Computed values

1. Hf4InAlC2 (P-6m2): PET-OMat-S (machine-learned potential) elastic modulus C44 82.82 GPa